DFT results

splitting of a free TeOCl2 molecule into neutral TeCl2 and O fragments | B2GP-PLYP-D3(BJ)//ωB97X-D3(BJ) (remark: not checked against measurements) | bond dissociation energy at 0 K 3.70 eV
dried amorphous SiO2, with strained, exposed Si and 1.4 free OH per nm², Si atom (in F3Si; bonded to 3 F, and to O of the surface) of reacted SiF4 (split into F3Si (on O) and F (on Si)), coverage 0.69 per nm² | r²SCAN ΔSCF on r²SCAN+rVV10 geometries (remark: its lab check passed, but had no case like this; one small patch, and a learned potential made the glass; the surface is metastable, as it has a lower form; other products may be lower) | core-level Si 2p3/2 binding energy (from the vacuum level of the adsorbate-free surface, calibrated to one measured line) 110.54 eV | core-level Si 2p3/2 binding-energy shift (relative to the substrate's own line) 1.73 eV | initial-state part of the Si 2p3/2 shift (relative to the substrate's own line) 0.92 eV | final-state (screening) part of the Si 2p3/2 shift (relative to the substrate's own line) 0.81 eV
reaction 2 Ru(EtCp)2(g) + 3 SiH4(g) → Ru2Si3(s) + 8/3 cyclo[C(CHCH3)CHCHCHCH](g) + 8/3 C2H4(g) + 4 CH4(g) | ωB97M-V with measured sublimation enthalpies and rev-vdW-DF2's formation energy of the solid (remark: this method missed its lab check) | reaction enthalpy at 298 K -2.85 eV
Mo interstitial in hydrogenated amorphous silicon carbonitride (a-SiCN:H, 39 at.% H), charge 0, mean over cells | DFT-r2SCAN (remark: not checked against measurements; the glass is a bond-switching model; an electronic state is unsure; a saddle is unconfirmed; a lower path may be missing; charge or spin leaves the guest in some cells) | barrier to migrate 10 Å from its lowest site 4.98 eV